near-interfacial V_O in an amorphous Al$_2$O$_3$/SiO$_2$ bilayer, both layers amorphous, 3.7 Å into the amorphous Al2O3 from interface 1, at a site bonded to 3 Al by TASK (remark: one site in one model; a metastable level in HSE06; includes a wider rearrangement of the stack; not converged with the cell's size; a lower structure may be missing; the same calculation in HSE06 missed its lab check) → transition level above valence band of amorphous Al2O3 (+2/+1) 3.90 eV
near-interfacial V_O in an amorphous Al$_2$O$_3$/InGaZnO$_4$ bilayer, both layers amorphous, 1.5 Å into the amorphous InGaZnO4 from interface 1, at a site bonded to 1 Ga + 2 In by HSE06 (remark: one site in one model; one charge is only metastable; the glass itself may hold the carrier; a nearby site is lower; a lower state of another sort isn't counted; the carrier is trapped on other atoms nearby; a lower structure may be missing; this method missed its lab check) → transition level above valence band of amorphous Al2O3 (+2/0) 2.26 eV, transition level below conduction band of amorphous Al2O3 (+2/0) 3.18 eV